Simulation summary

Compound & Case & Method & Remark & Result \\
\hline
a 5-layer stack of WS2 in AbA BcB CbC AcA CaC stacking & sites lettered from the bottom, anions in capitals & HSE06-D3(BJ) on r²SCAN+rVV10 geometries & not checked against measurements & change in electrostatic potential from the bottom vacuum to the top vacuum 1.1 mV; out-of-plane 2D polarization (positive upward) 0.010 pC/m \\
bilayer of WSSe (S-W-Se from the bottom) on MoSe2 in AbA AbA stacking & sites lettered from the bottom, anions in capitals, strained to a common lattice & rev-vdW-DF2 & not checked against measurements & change in electrostatic potential from the bottom vacuum to the top vacuum 675.3 mV \\